{"compound": "monoclinic hafnia", "space_group": "P21/c", "system": "Bi substitutional on Hf (Bi_Hf), μ_tot(q = 0) = 1 μB, μ_tot(q = -1) = 0 μB", "method": "HISS", "remark": "one charge is never the lowest (negative U)", "generalized coordinate change ΔQ, charge states 0/-1 [amu^½ Å]": 1.51, "ΔR_max between charge states 0 and -1 [Å]": 0.14}
{"compound": "wurtzite gallium nitride", "space_group": "P63mc", "system": "Ca–vacancy defect pair (Ca_Ga–V_N), μ_tot(q = +2) = 0 μB, μ_tot(q = +1) = 1 μB", "method": "HISS", "generalized coordinate change ΔQ, charge states +2/+1 [amu^½ Å]": 3.80, "ΔR_max between charge states +2 and +1 [Å]": 0.25}
{"compound": "α-quartz silica", "system": "Os substitutional on Si (Os_Si), net spin moment: 3 μB for charge -1, 2 μB for charge -2, metastable defect configuration for charge -2", "method": "HISS", "generalized coordinate change ΔQ, charge states -1/-2 [amu^½ Å]": 2.30, "ΔR_max between charge states -1 and -2 [Å]": 0.17}
{"compound": "β-Si3N4", "space_group": "P63/m", "system": "vacancy of Si, net spin 1 μB at charge -1 and 0 μB at charge -2", "method": "hybrid DFT (HSE06)", "generalized coordinate change ΔQ, charge states -1/-2 [amu^½ Å]": 1.48, "ΔR_max between charge states -1 and -2 [Å]": 0.26}
{"compound": "diamond cubic silicon", "system": "substitutional Pt atom (Pt_Si), μ_tot(q = +2) = 0 μB, μ_tot(q = +1) = 1 μB", "method": "hybrid DFT (HSE06)", "generalized coordinate change ΔQ, charge states +2/+1 [amu^½ Å]": 2.16, "ΔR_max between charge states +2 and +1 [Å]": 0.11}
{"compound": "4H-silicon carbide", "system": "Ti–vacancy defect pair (Ti_Si–V_C), hk pair with h on the C sublattice and k on the Si sublattice, net magnetic moment 1 μB when the charge is -1 and 0 μB when it is -2", "method": "hybrid DFT (HSE06)", "generalized coordinate change ΔQ, charge states -1/-2 [amu^½ Å]": 1.11, "ΔR_max between charge states -1 and -2 [Å]": 0.10}